A substitutional antimony impurity at the platinum site (Sb_Pt) (site 1 of 2) in Pt₃TiTe₈ (#164) (1 in 12) was studied in rev-vdW-DF2 (remark: doubtful: it includes the strain energy of another functional's geometry), where its substitution energy equals 1.35 eV.
Within HSE, La substituting for Ba in Ba2MgZn3Si4 (P-4m2) (1 in 8) is found to have a substitution energy of -1.12 eV.
A substitutional palladium impurity at the nickel site (Pd_Ni) (site 1 of 3) in Ni₇Ta (#187) (1 in 21) was studied in OFR2 (remark: doubtful: it includes the strain energy of another functional's geometry), where its substitution energy equals -0.08 eV.
A substitutional mercury impurity at the gallium site (Hg_Ga) (5-fold site) in Ga₂Au₂Sr (#67) (1 in 12) was studied in r²SCAN, where its substitution energy equals 0.52 eV.
Within MACE-MPA-0 (machine-learned potential), a substitutional oxygen impurity at the nitrogen site (O_N) in TaKN₂ (#122) (1 in 16) is found to have a substitution energy of -2.93 eV.
Within HSE, boron at the zinc position in BeZnTe2 (I-42d, tetragonal) (1 in 8) (remark: doubtful: it includes the strain energy of another functional's geometry) is found to have a substitution energy of 4.05 eV.
A substitutional molybdenum impurity at the tantalum site (Mo_Ta) in Al₂ZnTa (#123) (1 in 8) was studied in OFR2 (remark: doubtful: it includes the strain energy of another functional's geometry), where its substitution energy equals 0.36 eV.
Within SCAN+rVV10, a substitutional platinum impurity at the nickel site (Pt_Ni) in NiY₂Ge₃ (#191) (1 in 4) (remark: doubtful: it includes the strain energy of another functional's geometry) is found to have a substitution energy of -1.11 eV.
A substitutional iron impurity at the chromium site (Fe_Cr) in CrTi (#194) (1 in 18) was studied in HSE (remark: doubtful: the cells may differ in a second way, such as a distortion that only some of them made, so their differences needn't come from the stated change), where its substitution energy equals -0.93 eV.
A substitutional sulfur impurity at the selenium site (S_Se) in Tl₂Pd₃Se₂ (#166) (1 in 8) was studied in MS-B86bl (remark: doubtful: it includes the strain energy of another functional's geometry), where its substitution energy equals 0.04 eV.
A substitutional tantalum impurity at the niobium site (Ta_Nb) (3-fold site) in Nb₄Ba₅LiO₁₅ (#166) (1 in 4) was studied in GGA-PBEsol, where its substitution energy equals -0.54 eV.
Within optB86b-vdW, a substitutional ytterbium impurity at the scandium site (Yb_Sc) in IrSc₂O₆ (#136) (1 in 8) (remark: doubtful: it includes the strain energy of another functional's geometry) is found to have a substitution energy of -0.22 eV.
Within r²SCAN, a substitutional ruthenium impurity at the platinum site (Ru_Pt) in Pt₂B (#194) (1 in 16) is found to have a substitution energy of 0.38 eV.
Within PET-OMAD-S (machine-learned potential), La substituting for Ba in BaNi3 (P63/mmc) (1 in 8) is found to have a substitution energy of -0.52 eV.
Within r²SCAN, a substitutional lead impurity at the indium site (Pb_In) (site 2 of 2) in In₄TlI₅ (#12) (1 in 12) (remark: doubtful) is found to have a substitution energy of 1.05 eV.
A substitutional chromium impurity at the hafnium site (Cr_Hf) in cubic Hf₃N₄ (1 in 12) was studied in SevenNet-l3i5 (machine-learned potential), where its substitution energy equals 3.97 eV.